At the DFT (r2SCAN) level, the tin platinum selenide SnPt2Se6 (P-31m) shows a conduction-band effective mass of 0.60 m_e.
According to DFT (r2SCAN), V2NbTaPbO11 (R3m) has a conduction-band effective mass of 0.94 m_e.
According to DFT (PBEsol), AuInTe2 (I-42m) has a conduction-band effective mass of 0.23 m_e.
According to DFT (PBEsol), RbKCdO2 (I4mm) has a conduction-band effective mass of 0.67 m_e.
According to TASK, a 2D form of tungsten telluride WTe2 (P-6m2) (2 layers) has a conduction-band effective mass of 0.29 m_e.
According to r²SCAN+rVV10, a 2D form of Ga2SeS (Pm) (2 layers) (remark: doubtful) has a conduction-band effective mass of 0.39 m_e.
According to DFT (PBEsol), MnSrTeO6 (P312) has a conduction-band effective mass of 0.90 m_e.
According to HISS, In2SeS (Imm2) has a conduction-band effective mass of 0.17 m_e.